Simulation summary

1. the reaction CF2O* → CFO* + F* on Ir(100): optB88-vdW//rev-vdW-DF2 (remark: not checked against measurements) ΔE_rxn (species adsorbed separately) -0.90 eV
2. HCOOH* dissociation to CHOH* and O* on the Rh(211) surface with 1.7 preadsorbed EtCp ligands per nm², 1.78 nm² cell: RPBE//rev-vdW-DF2 (remark: not checked against measurements) ΔE_rxn (species adsorbed separately) -0.30 eV
3. α-cristobalite SiO₂(101) with 4.9 single Si-OH groups per nm², etch step (*O)2SiF2 + HF(g) + NH3(g) → (*O)SiF3 + *OH + NH3(g) (HF breaking the Si-O back bond, with NH3 as the proton's relay; once the site has reacted with 1 HF), 1.63 nm² cell: ωB97M-V//r2SCAN+rVV10 with a CCSD(T) cluster correction (remark: not checked against measurements) reaction energy at infinite separation of both reactants and products -0.30 eV, energy change from the separated reactants to the products as adsorbed, desorption not included -0.96 eV, energy change on desorption of the gaseous product 0.66 eV